Computed values

V_O–2F complex near the interface of a-Al2O3 on a-InGaZn4O7, 2.2 Å into the amorphous InGaZn4O7 from interface 1 by r2SCAN (remark: one site in one model; not checked against measurements) -> binding energy, positive = bound, referenced to 2 separate F interstitial atoms 7.0 Å into the amorphous InGaZn4O7, at EF = EC(a-InGaZn4O7) 1.03 eV